Formula  System  Method  Remark  Result
reaction ScCp3(g) + 5/2 SiH2Cl2(g) → ScSi(s) + 3 CpH(g) + 3/2 SiHCl3(g) + 1/2 HCl(g)  -  r2SCAN+rVV10//rev-vdW-DF2  this method missed its lab check, putting depositions too far uphill  reaction energy without zero-point or thermal corrections 2.03 eV; Gibbs free energy of reaction at 200 °C and 1 bar partial pressure of each gas 1.02 eV; Gibbs free energy of reaction at 300 °C and 1 bar partial pressure of each gas 0.79 eV; Gibbs free energy of reaction at 400 °C and 1 bar partial pressure of each gas 0.58 eV
reaction MoO2(acac)2(g) + 11 N2H4(g) → Mo(s) + 4 HCN(g) + 6 CO(g) + 18 NH3(g)  acac: acetylacetonate  optB88-vdW//rev-vdW-DF2  this method missed its lab check, putting depositions too far uphill  reaction energy without zero-point or thermal corrections -2.17 eV; Gibbs free energy of reaction at 200 °C and 1 bar partial pressure of each gas -15.27 eV; Gibbs free energy of reaction at 300 °C and 1 bar partial pressure of each gas -17.71 eV; Gibbs free energy of reaction at 400 °C and 1 bar partial pressure of each gas -20.14 eV
the reaction Ni(acac)2(g) + SiH3Cl(g) → NiSi(s) + 2 Hacac(g) + HCl(g)  Hacac: acetylacetone (enol), acac: acetylacetonate  r2SCAN+rVV10//rev-vdW-DF2  this method missed its lab check, putting depositions too far uphill  reaction energy without zero-point or thermal corrections -0.72 eV; Gibbs free energy of reaction at 200 °C and 1 bar partial pressure of each gas -1.41 eV; Gibbs free energy of reaction at 300 °C and 1 bar partial pressure of each gas -1.57 eV; Gibbs free energy of reaction at 400 °C and 1 bar partial pressure of each gas -1.72 eV
reaction Ir(C2H4)2(acac)(g) + 9/2 CH3OH(g) → Ir(s) + Hacac(g) + 9/2 HCHO(g) + 4 CH4(g)  Hacac: acetylacetone (enol), acac: acetylacetonate  rev-vdW-DF2  this method missed its lab check, putting depositions too far uphill  reaction energy without zero-point or thermal corrections 0.02 eV; Gibbs free energy of reaction at 200 °C and 1 bar partial pressure of each gas -3.25 eV; Gibbs free energy of reaction at 300 °C and 1 bar partial pressure of each gas -3.80 eV; Gibbs free energy of reaction at 400 °C and 1 bar partial pressure of each gas -4.35 eV
reaction Ni(tmeda)Cl2(g) + HCOOH(g) → Ni(s) + tmeda(g) + CO2(g) + 2 HCl(g)  tmeda: tetramethylethylenediamine  rev-vdW-DF2  this method missed its lab check, putting depositions too far uphill  reaction energy without zero-point or thermal corrections 0.66 eV; Gibbs free energy of reaction at 200 °C and 1 bar partial pressure of each gas -1.04 eV; Gibbs free energy of reaction at 300 °C and 1 bar partial pressure of each gas -1.34 eV; Gibbs free energy of reaction at 400 °C and 1 bar partial pressure of each gas -1.63 eV
reaction Ni(CH2CHCH2)Cp(g) + 4 SiH2I2(g) → NiSi2(s) + CpH(g) + 2 SiI4(g) + 3/2 C2H2(g) + 9/2 H2(g)  -  rev-vdW-DF2  this method missed its lab check, putting depositions too far uphill  reaction energy without zero-point or thermal corrections 1.52 eV; Gibbs free energy of reaction at 200 °C and 1 bar partial pressure of each gas -0.86 eV; Gibbs free energy of reaction at 300 °C and 1 bar partial pressure of each gas -1.29 eV; Gibbs free energy of reaction at 400 °C and 1 bar partial pressure of each gas -1.72 eV
reaction Ru(Me-amd)2(CO)2(g) + 5 O2(g) → Ru(s) + 6 CO2(g) + 4 HCN(g) + 7 H2(g)  Me-amd: N,N'-dimethylacetamidinate  r2SCAN+rVV10//rev-vdW-DF2  this method missed its lab check, putting depositions too far uphill  reaction energy without zero-point or thermal corrections -11.47 eV; Gibbs free energy of reaction at 200 °C and 1 bar partial pressure of each gas -19.79 eV; Gibbs free energy of reaction at 300 °C and 1 bar partial pressure of each gas -21.19 eV; Gibbs free energy of reaction at 400 °C and 1 bar partial pressure of each gas -22.61 eV
reaction CoCp(CO)2(g) + 2 SiH4(g) → CoSi2(s) + CH3CCH(g) + C2H2(g) + 2 CO(g) + 7/2 H2(g)  -  RPBE//rev-vdW-DF2  this method missed its lab check, putting depositions too far uphill  reaction energy without zero-point or thermal corrections 3.23 eV; Gibbs free energy of reaction at 200 °C and 1 bar partial pressure of each gas 0.03 eV; Gibbs free energy of reaction at 300 °C and 1 bar partial pressure of each gas -0.57 eV; Gibbs free energy of reaction at 400 °C and 1 bar partial pressure of each gas -1.19 eV
reaction Ti(CH3CH(CH3)O)4(g) → Ti(s) + 3 CH3C(CH3)O(g) + CH3CH2CH3(g) + H2O(g)  -  optB88-vdW//rev-vdW-DF2  this method missed its lab check, putting depositions too far uphill  reaction energy without zero-point or thermal corrections 5.97 eV; Gibbs free energy of reaction at 200 °C and 1 bar partial pressure of each gas 2.46 eV; Gibbs free energy of reaction at 300 °C and 1 bar partial pressure of each gas 1.79 eV; Gibbs free energy of reaction at 400 °C and 1 bar partial pressure of each gas 1.13 eV
reaction Co(EtCp)2(g) + 14 H2O2(g) → Co(s) + 14 CO2(g) + 23 H2(g)  -  optB88-vdW//rev-vdW-DF2  this method missed its lab check, putting depositions too far uphill  reaction energy without zero-point or thermal corrections -35.82 eV; Gibbs free energy of reaction at 200 °C and 1 bar partial pressure of each gas -52.40 eV; Gibbs free energy of reaction at 300 °C and 1 bar partial pressure of each gas -54.95 eV; Gibbs free energy of reaction at 400 °C and 1 bar partial pressure of each gas -57.53 eV
reaction Cu(P(CH3)3)(acac)(g) + 7/4 O2(g) → Cu(s) + CH3C(O)CHCO(g) + P(CH3)3(g) + CO2(g) + 3/2 H2O(g)  acac: acetylacetonate  r2SCAN+rVV10//rev-vdW-DF2  this method missed its lab check, putting depositions too far uphill  reaction energy without zero-point or thermal corrections -5.68 eV; Gibbs free energy of reaction at 200 °C and 1 bar partial pressure of each gas -7.02 eV; Gibbs free energy of reaction at 300 °C and 1 bar partial pressure of each gas -7.28 eV; Gibbs free energy of reaction at 400 °C and 1 bar partial pressure of each gas -7.54 eV
reaction Hf(N(CH3)2)4(g) + SiH4(g) → HfSi(s) + 4 CH3NCH2(g) + 4 H2(g)  -  optB88-vdW//rev-vdW-DF2  this method missed its lab check, putting depositions too far uphill  reaction energy without zero-point or thermal corrections 5.18 eV; Gibbs free energy of reaction at 200 °C and 1 bar partial pressure of each gas 0.67 eV; Gibbs free energy of reaction at 300 °C and 1 bar partial pressure of each gas -0.12 eV; Gibbs free energy of reaction at 400 °C and 1 bar partial pressure of each gas -0.91 eV
reaction ZrCpCl3(g) + 2 SiH3CH3(g) → ZrSi2(s) + CpH(g) + 2 CH4(g) + 3 HCl(g)  -  RPBE//rev-vdW-DF2  this method missed its lab check, putting depositions too far uphill  reaction energy without zero-point or thermal corrections 2.74 eV; Gibbs free energy of reaction at 200 °C and 1 bar partial pressure of each gas 1.22 eV; Gibbs free energy of reaction at 300 °C and 1 bar partial pressure of each gas 0.89 eV; Gibbs free energy of reaction at 400 °C and 1 bar partial pressure of each gas 0.56 eV
reaction 3 HfSi(s) + SiCl4(g) → 2 HfSi2(s) + HfCl4(g)  -  r2SCAN+rVV10//rev-vdW-DF2  this method missed its lab check, putting depositions too far uphill  reaction energy without zero-point or thermal corrections -0.95 eV; Gibbs free energy of reaction at 200 °C and 1 bar partial pressure of each gas -1.13 eV; Gibbs free energy of reaction at 300 °C and 1 bar partial pressure of each gas -1.16 eV; Gibbs free energy of reaction at 400 °C and 1 bar partial pressure of each gas -1.19 eV
reaction 3/2 [RhCl(CO)2]2(g) + 11/4 Si2H6(g) → Rh3Si4(s) + 3/2 SiCl2(g) + 6 CO(g) + 33/4 H2(g)  -  optB88-vdW//rev-vdW-DF2  this method missed its lab check, putting depositions too far uphill  reaction energy without zero-point or thermal corrections -0.70 eV
reaction Cu(hfac)(cod)(g) + 2 Al(C2H5)3(g) → CuAl2(s) + cod(g) + 3/5 CHCCHCCF2(g) + 6 C2H4(g) + 2 CO(g) + 1/2 H2(g) + 24/5 HF(g)  cod: 1,5-cyclooctadiene, hfac: hexafluoroacetylacetonate  r2SCAN+rVV10//rev-vdW-DF2  this method missed its lab check, putting depositions too far uphill  reaction energy without zero-point or thermal corrections 8.47 eV; Gibbs free energy of reaction at 200 °C and 1 bar partial pressure of each gas -0.74 eV; Gibbs free energy of reaction at 300 °C and 1 bar partial pressure of each gas -2.48 eV; Gibbs free energy of reaction at 400 °C and 1 bar partial pressure of each gas -4.20 eV
reaction AlH3(N(CH3)3)(g) + 1/2 [NiCl2]2(g) → NiAl(s) + N(CH3)3(g) + 1/2 H2(g) + 2 HCl(g)  -  rev-vdW-DF2  this method missed its lab check, putting depositions too far uphill  reaction energy without zero-point or thermal corrections -2.19 eV; Gibbs free energy of reaction at 200 °C and 1 bar partial pressure of each gas -3.26 eV; Gibbs free energy of reaction at 300 °C and 1 bar partial pressure of each gas -3.47 eV; Gibbs free energy of reaction at 400 °C and 1 bar partial pressure of each gas -3.68 eV
the reaction 2/3 Rh(s) + Rh(hfac)(CO)2(g) → 5/3 RhF3(s) + 5 C(s) + 2 CO2(g) + HF(g)  hfac: hexafluoroacetylacetonate  rev-vdW-DF2  this method missed its lab check, putting depositions too far uphill  reaction energy without zero-point or thermal corrections -2.34 eV; Gibbs free energy of reaction at 200 °C and 1 bar partial pressure of each gas -3.23 eV; Gibbs free energy of reaction at 300 °C and 1 bar partial pressure of each gas -3.40 eV; Gibbs free energy of reaction at 400 °C and 1 bar partial pressure of each gas -3.56 eV
the reaction WCl6(g) + 3/2 CH3OH(g) → W(s) + 3/2 CO(g) + 6 HCl(g)  -  r2SCAN+rVV10//rev-vdW-DF2  this method missed its lab check, putting depositions too far uphill  reaction energy without zero-point or thermal corrections 3.84 eV; Gibbs free energy of reaction at 200 °C and 1 bar partial pressure of each gas -0.17 eV; Gibbs free energy of reaction at 300 °C and 1 bar partial pressure of each gas -0.87 eV; Gibbs free energy of reaction at 400 °C and 1 bar partial pressure of each gas -1.57 eV
the reaction 7 Al(C2H5)3(g) + ZrF4(g) → ZrAl3(s) + 4 Al(C2H5)2F(g) + 13 C2H4(g) + 13/2 H2(g)  -  RPBE//rev-vdW-DF2  this method missed its lab check, putting depositions too far uphill  reaction energy without zero-point or thermal corrections 9.11 eV; Gibbs free energy of reaction at 200 °C and 1 bar partial pressure of each gas -2.24 eV; Gibbs free energy of reaction at 300 °C and 1 bar partial pressure of each gas -4.24 eV; Gibbs free energy of reaction at 400 °C and 1 bar partial pressure of each gas -6.21 eV
reaction 5 TiCl4(g) + 3 SiCl4(g) + 16 H2(g) → Ti5Si3(s) + 32 HCl(g)  -  rev-vdW-DF2  this method missed its lab check, putting depositions too far uphill  reaction energy without zero-point or thermal corrections 26.65 eV; Gibbs free energy of reaction at 200 °C and 1 bar partial pressure of each gas 20.83 eV; Gibbs free energy of reaction at 300 °C and 1 bar partial pressure of each gas 19.60 eV; Gibbs free energy of reaction at 400 °C and 1 bar partial pressure of each gas 18.38 eV
reaction 3 MoO2Cl2(g) + 4 (CH3)2NNH2(g) → MoN(s) + 2 MoOCl3(g) + 4 HCN(g) + 4 CO(g) + 14 H2(g) + 3/2 N2(g)  -  RPBE//rev-vdW-DF2  this method missed its lab check, putting depositions too far uphill  reaction energy without zero-point or thermal corrections 11.75 eV; Gibbs free energy of reaction at 200 °C and 1 bar partial pressure of each gas -3.83 eV; Gibbs free energy of reaction at 300 °C and 1 bar partial pressure of each gas -6.36 eV; Gibbs free energy of reaction at 400 °C and 1 bar partial pressure of each gas -8.93 eV
the reaction HfI4(g) + 2 SiH2I2(g) → HfSi2(s) + 2 H2(g) + 8 I(g)  -  rev-vdW-DF2  this method missed its lab check, putting depositions too far uphill  reaction energy without zero-point or thermal corrections 14.52 eV; Gibbs free energy of reaction at 200 °C and 1 bar partial pressure of each gas 11.27 eV; Gibbs free energy of reaction at 300 °C and 1 bar partial pressure of each gas 10.60 eV; Gibbs free energy of reaction at 400 °C and 1 bar partial pressure of each gas 9.93 eV
reaction 5 Mo((CH3)3CN)2(N(CH3)2)2(g) + 3/2 Si2Cl6(g) → Mo5Si3(s) + 10 CH3C(CH2)CH3(g) + 10 CH3NCH2(g) + 11/2 H2(g) + 5 N2(g) + 9 HCl(g)  -  rev-vdW-DF2  this method missed its lab check, putting depositions too far uphill  reaction energy without zero-point or thermal corrections 23.30 eV; Gibbs free energy of reaction at 200 °C and 1 bar partial pressure of each gas -3.86 eV; Gibbs free energy of reaction at 300 °C and 1 bar partial pressure of each gas -8.72 eV; Gibbs free energy of reaction at 400 °C and 1 bar partial pressure of each gas -13.59 eV